DFT results

tetragonal Y2ScAg (P4/mmm), (110) surface plane, 9.9 Å slab
functional: HISS
theoretical energy gap: 0.00 eV